Simulation summary

At the PBEsol level, Al8 Ta1 Ti3 in Imm2, #44 (biaxially strained by -1% in the (010) plane) shows a maximum first-shell Ta–neighbour separation r_max of 2.977 Å and a lattice strain Δd/d_0 of the (010) planes of 0.699 %. According to PBEsol, Al1 As2 Bi2 Ga2 In1 in Pm, #6 (+3.6% shear, axes [001] and [010]) has a ΔE vs. the undeformed cell of 2.707 meV per atom and a shearing stress (τ) of 0.850 GPa. According to Stillinger-Weber (force field), ordered Cd0.5Hg0.5Te in P3m1, #156 (biaxially strained by +1% in the (0001) plane) has a V/N of 34 Å³ per atom. According to PET-OMat-S (machine-learned potential), Cd2 Mg1 S2 Se1 in P3m1, #156 has a V/N of 26 Å³ per atom. According to LDA, fcc platinum has an incompressibility of 312 GPa. When it is measured, the bulk modulus is 278.3 GPa (fcc). According to PBE, copper indium selenide in R3m, #160 (biaxially strained by -2.25% in the (10-10) plane, cell otherwise fixed) has a near-Fermi-level density of states (DOS, window half-width ≈ 0.2 eV) of 0.122 states/eV per atom, a ΔE vs. the undeformed cell of 9.806 meV per atom and an average in-plane stress (tensile positive) of -2.813 GPa. According to PBEsol, B1 In1 P2 in P-4m2, #115 has a near-Fermi-level density of states (DOS, window half-width ≈ 0.2 eV) of 0.024 states/eV per atom, a G_VRH of 55.68 GPa, an isotropic Young's modulus in the Voigt–Reuss–Hill (VRH) scheme of 141.1 GPa, an elastic stiffness c11 of 177.5 GPa, an elastic stiffness c12 of 39.37 GPa and an elastic stiffness c13 of 70.23 GPa. According to PET-OMat-S (machine-learned potential), PbCl2-type calcium difluoride (uniaxial strain ε = -1% along [010]) has a ΔE vs. the undeformed cell of 0.368 meV per atom and a σ (uniaxial, tension positive) of -0.898 GPa.